DFT results

RPBE//rev-vdW-DF2 gives the reaction Zn(iPr-amd)(C2H5)* → Zn(iPr-amd)* + C2H5* on Co(0001) (iPr-amd: N,N'-diisopropylacetamidinate) a transition-state energy referenced to the vapour-phase reactant of 1.14 eV.
LAK on r2SCAN geometries predicts that an In atom (bonded to 5 O; to 6 O without the defect; 3.21 Å from the defect) at interstitial H (charge -1; as H on metal; nearest metals In at 1.8 Å, In at 2.8 Å, Zn at 2.9 Å, Ga at 3.2 Å and In at 3.2 Å) in amorphous In-Ga-Zn oxide (In:Ga:Zn = 10:1:1) (remark: such values missed their lab check, which had only other elements; a learned potential made the glass; usually not the lowest form at this charge; includes a lasting rearrangement of the glass) has a nuclear quadrupole interaction constant C_Q(¹¹⁵In) of 227 MHz.
PBEsol on HSE06 geometries gives beryllium on the gallium site paired with zinc on the gallium site in wurtzite GaN (spin-1/2 center with charge -1 and roughly C1 symmetry) a combined contribution of all beryllium atoms to the net spin magnetisation of 0.00 electrons, a combined contribution of all gallium atoms to the net spin magnetisation of 0.01 electrons, a combined contribution of all nitrogen atoms to the net spin magnetisation of 0.95 electrons and a combined contribution of all zinc atoms to the net spin magnetisation of 0.04 electrons.
harmonic transition-state theory on RPBE//rev-vdW-DF2 gives the reaction Si3H8* → SiH3SiHSiH3* + H* on Si-terminated MnP-type RhSi(011) (axes b < a < c) precovered with 4.4 CH2CHCH2 per nm² (1.58 nm² surface supercell) (remark: the layer rearranges into a higher form than its reference, and a lower one may exist; a pose with a barely broken bond is lower; an adsorbed state may be short-lived; the saddle has no imaginary mode on a rigid slab; the barrier may be too low, as DFT didn't follow the whole path) a log10 of the reverse rate constant in s⁻¹ at 300 °C, per site at unit coverages of 7.2.